First-principles data

Ba$_{2}$AsTaO$_{6}$ [P4/mmm]
functional: MACE-MPA-0 (machine-learned potential)
remark: without LO-TO splitting
highest zone-center phonon: 650 cm⁻¹